First-principles data

NaInSe2 (sodium indium selenide) in I-42d, No. 122 by DFT (r2SCAN) => E_form -1.00 eV per atom